Simulation summary

With r2SCAN+rVV10, we obtain for Tl<sub>2</sub>Cd<sub>3</sub>Cl<sub>8</sub> (space group R-3m) a density of 4.50 g/cm3, a decomposition energy ΔE<sub>d</sub> (compound minus competing phases) of 43 meV per atom and a cohesive energy (E<sub>coh</sub>) of 2.82 eV/atom.
Calculations on Ba<sub>2</sub>CuNiN<sub>2</sub> (space group P-1) with r²SCAN yield a density of 5.77 g/cm3, a cohesive energy (E<sub>coh</sub>) of 4.23 eV/atom and a density of states at the Fermi energy of 0.29 per eV per atom.
With r²SCAN, we obtain for Na3AuS2 (space group R-3c) a density of 3.95 g/cm3, a decomposition energy ΔE<sub>d</sub> (compound minus competing phases) of -20 meV per atom and a cohesive energy (E<sub>coh</sub>) of 3.16 eV/atom.
With r2SCAN+rVV10, we obtain for GeRuSe (space group Pbca) a density of 8.01 g/cm3, a cohesive energy (E<sub>coh</sub>) of 4.73 eV/atom and a density of states at the Fermi energy of 0.701 per eV per atom.